- CrRu2Zn2 [I4/mmm, tetragonal]: r2SCAN meta-GGA magnetic moment at the Cr site 1.72 μ_B, magnetic moment at the Ru site -0.38 μ_B